DFT results

According to r2SCAN+rVV10, a loss peak (mostly the O-C stretch of CH3 bonded to O; the higher in wavenumber of 2 such) in the infrared difference spectrum (after less before, reacting groups only, field normal to the surface, 20 cm-1 line width) of the step O-H* + O-Hf(OMe)3* → (O)2Hf(OMe)2* + MeOH (earlier: Hf(OMe)4 monomer binds at O-H and loses OMe as MeOH) on a-SiO2 with 4.1 surface OH sites per nm² (in-plane cell area of 1.5 nm²) (remark: not checked against measurements; one small patch, and a learned potential made the glass; the product may have lower forms) has an infrared intensity lost (per cell, as that of one line of the same height) of 10 km/mol.